GaAl5As6 (Pmm2), neutral Al vacancy (site 2 of 3), 24-atom simulation cell, with respect to the elemental phases
functional: DFT-PBEsol
E_form: 3.8 eV

HfZrS4 (P2/m), nanosheet, 2-layer slab
functional: HSEsol
theoretical bandgap: 1.7 eV

tellurium, slab model of the (100) surface, t ≈ 11 Å, outermost Te atoms replaced with Se
functional: r2SCAN+D3(BJ)+SOC
vacuum work function: 5.1 eV

Zn4S3O (P-43m)
functional: DFT (LDA)
volume: 17 Å^3/atom

W3Mo2 (Fmmm), (010) surface, 8.9 Å film
functional: EAM (force field)
E_surf: 2.4 J/m²

ScAlN2 (R-3m), neutral Sc vacancy, 28-atom cell
functional: DFT-PBE
average nearest-neighbor outward relaxation at the defect site: 0.088 Å
greatest distance moved by any host atom: 0.093 Å

In6N2As3Sb (P3m1), neutral As vacancy (site 3 of 3), 36-atom cell, from the pure elements
functional: SCAN
remark: doubtful: it includes the strain energy of another functional's geometry
E_form: 1.4 eV

In2Sb6Se6Te5S, nanosheet
functional: PET-OMAD-S (machine-learned potential)
ΔE_mix vs. isostructural 2D InSb3Se3Te3 and 2D InSb3Se3S3: 13.14 meV per atom